DFT results

With HSE06@PBE, we obtain for SiO2 in Pna21 a calculated VBM–CBM gap of 7.54 eV. Experiment gives SiO2 (quartz, P3121) a band gap of 9.0 eV (approximate). With DFT-PBE, we obtain for the (1 0 0) face of lanthanum copper oxyselenide in No. 129 (thickness t = 8.0 Å) a calculated VBM–CBM gap of 1.41 eV. In the lab, bulk LaCuOSe (P4/nmm) shows a band gap of 2.8 eV (direct). Calculations on SnPtS4 in No. 10 with PET-MAD-S 1.6+D3(BJ) (machine-learned potential) yield a lowest zone-centre optic mode frequency (negative when imaginary) of 101.7 cm-1. Calculations on a free-standing 2D crystal of SnPtS2Se2 in No. 12 (thickness 1 layer) with PBE+D3(BJ) yield a calculated VBM–CBM gap of 1.21 eV. Calculations on the (10-10) surface of GaSc2N3 in P-3m1 (10.9 Å film) with DFT-PBEsol yield an ionisation energy of 4.38 eV. Calculations on P replacing S in PdSeS in No. 29 (25% P-doped) with rev-vdW-DF2 yield a unit-cell parameter a of 6.020 Å, a lattice parameter b of 6.092 Å, a c-axis lattice parameter of 6.070 Å, a doped-site bond distance d_avg, averaged over the 3 nearest neighbours of 2.378 Å and a ΔV/V (per-atom volumes) of -8.341 %. Calculations on W replacing vanadium in rutile vanadium(IV) oxide in No. 136 (1 of 8 replaced) with DFT-PBE yield a substitutional energy of 0.68 eV. Calculations on the (010) surface of Ti2NbN3 in Immm (4.3 Å film) with DFT-PBEsol yield a density of states within about 0.2 eV of the Fermi energy of 0.581 states/eV per atom. Calculations on GaAl3B2N6 in Cm with vdW-DF-cx yield an electron band mass of 0.40 m0. Calculations on a neutral Pt vacancy in IrPt in R-3m (32-atom cell, Ir-rich) with MS2 (remark: doubtful: it includes the strain energy of another functional's geometry) yield a defect formation energy of 1.79 eV. Calculations on In4AlGaP4As2 in Cm with revPBE yield a mixing energy relative to In2GaP2As and In2AlP2As in the Cm structure of -2.711 meV per atom. Calculations on C replacing N (site 4 of 5) in Ta2CrV2N5 in No. 156 (6.67% C-doped) with DFT-PBEsol yield a density of states within about 0.4 eV of the Fermi energy of 0.354 states/eV per atom.